* HfSiC2 (P3m1), -1% uniaxial strain along [0001]: r2SCAN meta-GGA energy difference ΔE with respect to the unstrained lattice 0.746 meV/atom, σ (uniaxial, tension positive) -1.751 GPa